Calculated properties

Cs2AgPbBr5Cl [I4mm, #107]
functional: DFT (PBEsol)
average volume per atom: 34 Å³ per atom

ZrTiSe4 [P2/m]
functional: GFN1-xTB (tight binding)
density of states within about 0.4 eV of the Fermi energy: 1.222 states/eV per atom

LiTaCoAl [F-43m], (110) surface, 16.6 Å film
functional: DFT (PBEsol)
E_vac − EF: 3.5 eV

OsAl2 [I4/mmm, #139], (100) face, 9.5 Å thick
functional: DFT-LDA
remark: doubtful: it includes the strain energy of another functional's geometry
surface energy σ: 3.2 J m-2

ZrIrRhIn [I-4m2, #119], neutral point defect V_{Ir}, supercell size: 32 atoms, reference: pure elements
functional: BEEF-vdW
remark: doubtful: it includes the strain energy of another functional's geometry
formation enthalpy: 1.8 eV

Mo8Rh4Al3Ni [I4/mmm, #139]
functional: PET-OMat-S (machine-learned potential)
transverse sound velocity vt of the polycrystalline aggregate: 3.111 km/s
Debye temperature from elastic constants: 422.7 K

ScSbSe, film, in (110) orientation,, thickness: approx. 11 Å, indexing: ordered cell
functional: DFT (PBEsol)
density of states within about 0.2 eV of the Fermi energy: 0.446 states/eV per atom

Nb2MoGe6 [C222, #21], (001) face, 13.4 Å thick
functional: PET-OMat-S (machine-learned potential)
surface energy σ: 1.3 J m-2